DFT results

According to RPBE//rev-vdW-DF2, the reaction Ru(cymene)(tmm)* + O* → Ru(cyclo[C(C(CH3)2)CHCHC(CH3)CHCH])(tmm)* + OH* on Ru(0001) precovered with 5.0 O per nm² (1.59 nm² cell, cymene: p-cymene, tmm: trimethylenemethane) (remark: the clean surface's cell may differ in width; the clean surface's value is doubtful) has a transition-state energy relative to that on the clean surface, both referenced to the gas phase of -0.52 eV.

At the rev-vdW-DF2 level, CH3CH2OH* dissociation to CH3CHOH* + H* on C6H6/Mo(110) with 1.7 C6H6 species/nm² (supercell area of 1.75 nm²) (remark: this method missed its lab check on clean surfaces' barriers; the clean surface's cell may differ in width) shows a transition-state energy relative to that on the clean surface, both referenced to the gas phase of 0.12 eV.

At the rev-vdW-DF2 level, the reaction Ir(CH2CHCHCH2)(Cp)* → Ir(CH2CHCCH2)(Cp)* + H* on Ir(211) precovered with 7.7 CO per nm² (supercell area of 1.82 nm²) (remark: this method missed its lab check on clean surfaces' barriers; the clean surface was searched harder than the layer; it binds differently on the clean surface) shows a transition-state energy relative to that on the clean surface, both referenced to the gas phase of 2.21 eV.

At the rev-vdW-DF2 level, the reaction AlH3(N(CH3)3)* → AlH3* + N(CH3)3* on Al/Ni-terminated NiAl(110) precovered with 0.6 iPr-amd per nm² (1.64 nm² cell, iPr-amd: N,N'-diisopropylacetamidinate) (remark: this method missed its lab check on clean surfaces' barriers; only an estimate, as no saddle converged; the clean surface's cell may differ in width; the clean surface's value is doubtful) shows a transition-state energy relative to that on the clean surface, both referenced to the gas phase of -0.12 eV.

At the rev-vdW-DF2 level, SiH3N(CH3)2* → N(CH3)2* + SiH3* on tetragonal WSi2(112) (Si-terminated) with 6.4 Br/nm² preadsorbed (supercell area of 1.24 nm²) (remark: this method missed its lab check on clean surfaces' barriers; the layer has a lower arrangement that the search missed; the surface itself rearranges; it binds differently on the clean surface) shows a transition-state energy relative to that on the clean surface, both referenced to the gas phase of 2.06 eV.

According to RPBE//rev-vdW-DF2, the reaction MoCl5* → MoCl4* + Cl* on Si-terminated tetragonal MoSi2(112) precovered with 5.6 I per nm² (1.24 nm² cell) (remark: the surface itself rearranges; the layer rearranges into a higher form than its reference, and a lower one may exist; the search may have missed a lower arrangement of the layer; it binds differently on the clean surface; the top lies below the separated reactants or products) has a transition-state energy relative to that on the clean surface, both referenced to the gas phase of 2.87 eV.

According to rev-vdW-DF2, the reaction Rh(acac)(cod)* → Rh(cyclo[CH2CH2CHCHCH2CHCHCH])(acac)* + H* on Rh(111) precovered with 23.5 B per nm² (1.57 nm² cell, acac: acetylacetonate, cod: 1,5-cyclooctadiene) (remark: this method missed its lab check on clean surfaces' barriers; the layer has a lower arrangement that the search missed; the surface itself rearranges; the search may have missed a lower arrangement of the layer; it binds differently on the clean surface) has a transition-state energy relative to that on the clean surface, both referenced to the gas phase of 1.11 eV.

At the r2SCAN+rVV10//rev-vdW-DF2 level, the CO* → C* + O* step on the Si-terminated NiSi2(111) surface at an Si precoverage of 15.6 atoms per nm² (supercell area of 1.15 nm²) (remark: the same calculation in rev-vdW-DF2 missed its lab check on clean surfaces' barriers; the barrier may be too high, as the path starts above the reactants' lowest state; the surface itself rearranges; it binds differently on the clean surface) shows a transition-state energy relative to that on the clean surface, both referenced to the gas phase of -0.66 eV.

According to optB88-vdW//rev-vdW-DF2, the reaction AlH3(N(CH3)3)* → AlH3* + N(CH3)3* on Al-terminated θ-CuAl2(001) precovered with 3.3 (Cp) per nm² (supercell area of 1.83 nm²) (remark: the same calculation in rev-vdW-DF2 missed its lab check on clean surfaces' barriers; the barrier may be far too high, as the path may not begin at the reactant's lowest pose; the saddle has no imaginary mode on a rigid slab; the surface itself rearranges; the layer rearranges into a higher form than its reference, and a lower one may exist; the search may have missed a lower arrangement of the layer; the clean surface's cell may differ in width) has a transition-state energy relative to that on the clean surface, both referenced to the gas phase of 0.75 eV.

According to rev-vdW-DF2, the MoO2Br2* → MoO2Br* + Br* step on Mo3Si(110) with Si termination and 7.4 Br per nm² preadsorbed (supercell area of 1.35 nm²) (remark: this method missed its lab check on clean surfaces' barriers; only an estimate, as no saddle converged; it binds differently on the clean surface) has a transition-state energy relative to that on the clean surface, both referenced to the gas phase of 3.89 eV.

At the RPBE//rev-vdW-DF2 level, the reaction NiCp2* → Ni(Cp)* + (Cp)* on Ni/Si-terminated NiSi(111) precovered with 1.3 (Cp) per nm² (1.54 nm² cell) (remark: the saddle is mainly another motion than the bond's breaking; the clean surface's value is doubtful) shows a transition-state energy relative to that on the clean surface, both referenced to the gas phase of 0.01 eV.

At the r2SCAN+rVV10//rev-vdW-DF2 level, the surface step SiH2I2* → SiH2I* + I* on the Si-terminated (011) facet of MnP-structured RhSi (axis convention b < a < c) at 12.6 Si/nm² precoverage (supercell area of 1.58 nm²) (remark: the same calculation in rev-vdW-DF2 missed its lab check on clean surfaces' barriers; the search may have missed a lower arrangement of the layer; it binds differently on the clean surface) shows a transition-state energy relative to that on the clean surface, both referenced to the gas phase of -0.11 eV.

According to optB88-vdW//rev-vdW-DF2, the reaction AlH(CH3)2* → AlH(CH3)* + CH3* on Al/Sc-terminated Al3Sc(111) precovered with 10.3 Sc per nm² (1.16 nm² cell) (remark: the same calculation in rev-vdW-DF2 missed its lab check on clean surfaces' barriers; the program warned about an electronic state; the clean surface's value is doubtful; further bonds break past the saddle) has a transition-state energy relative to that on the clean surface, both referenced to the gas phase of -1.32 eV.

At the rev-vdW-DF2 level, the reaction SiH3CH3* → CH3* + SiH3* on Co/Si-terminated CoSi(100) precovered with 1.3 iPr-amd per nm² (1.56 nm² cell, iPr-amd: N,N'-diisopropylacetamidinate) (remark: this method missed its lab check on clean surfaces' barriers; the barrier may be too high, as the path starts above the reactants' lowest state; the clean surface was searched harder than the layer; the clean surface's cell may differ in width; the clean surface's value is doubtful) shows a transition-state energy relative to that on the clean surface, both referenced to the gas phase of 0.22 eV.

At the RPBE//rev-vdW-DF2 level, the reaction Co(Me-amd)2* → Co(CH3NC(CH2)NCH3)(Me-amd)* + H* on Si-terminated CoSi2(111) precovered with 6.1 Co per nm² (1.49 nm² cell, Me-amd: N,N'-dimethylacetamidinate) (remark: the program warned about an electronic state; the clean surface was searched harder than the layer; it binds differently on the clean surface) shows a transition-state energy relative to that on the clean surface, both referenced to the gas phase of 0.25 eV.

According to optB88-vdW//rev-vdW-DF2, dissociation of adsorbed SiHCl3 into SiCl3* and H* on the Ru/Si-terminated (110) surface of CsCl-type RuSi at an O precoverage of 12.3 nm⁻² (supercell area of 0.97 nm²) (remark: the same calculation in rev-vdW-DF2 missed its lab check on clean surfaces' barriers; the layer has a lower arrangement that the search missed; the barrier may be too high, as the path starts above the reactants' lowest state; the surface itself rearranges; counts from the reactant's rearranged layer; the top may be too high, as its layer is in a higher form than the reactant's; the search may have missed a lower arrangement of the layer; may include a further rebuilding of the surface; the clean surface's value is doubtful) has a transition-state energy relative to that on the clean surface, both referenced to the gas phase of 1.78 eV.

At the optB88-vdW//rev-vdW-DF2 level, the reaction IrCl(CO)3* → Ir(CO)3* + Cl* on Si-terminated IrSi(011) (axes b < a < c) precovered with 19.1 Ir per nm² (1.57 nm² cell) (remark: the same calculation in rev-vdW-DF2 missed its lab check on clean surfaces' barriers; the clean surface's value is doubtful; it binds differently on the clean surface) shows a transition-state energy relative to that on the clean surface, both referenced to the gas phase of -0.89 eV.

According to RPBE//rev-vdW-DF2, the reaction AlH3(N(CH3)3)* → AlH2(N(CH3)3)* + H* on Al-terminated Al3Ta(110) precovered with 3.6 N(CH3)2 per nm² (1.4 nm² cell) (remark: the layer rearranges into a higher form than its reference, and a lower one may exist; only an estimate, as no saddle converged; it binds differently on the clean surface; the clean surface's value is doubtful) has a transition-state energy relative to that on the clean surface, both referenced to the gas phase of 1.51 eV.

According to optB88-vdW//rev-vdW-DF2, the reaction Ti(CH3CH(CH3)O)4* → Ti(CH3CH(CH3)O)3* + CH3CH(CH3)O* on Si-terminated C54-TiSi2(111) precovered with 3.3 N(CH3)2 per nm² (1.82 nm² cell) (remark: the same calculation in rev-vdW-DF2 missed its lab check on clean surfaces' barriers; only an estimate, as no saddle converged; it binds differently on the clean surface) has a transition-state energy relative to that on the clean surface, both referenced to the gas phase of 1.48 eV.

According to r2SCAN+rVV10//rev-vdW-DF2, the reaction Al(C2H5)3* → Al(C2H5)2* + C2H5* on Al-terminated RuAl(100) precovered with 2.5 Me-amd per nm² (1.61 nm² cell, Me-amd: N,N'-dimethylacetamidinate) (remark: the same calculation in rev-vdW-DF2 missed its lab check on clean surfaces' barriers; the layer rearranges into a higher form than its reference, and a lower one may exist; the clean surface's cell may differ in width) has a transition-state energy relative to that on the clean surface, both referenced to the gas phase of 0.70 eV.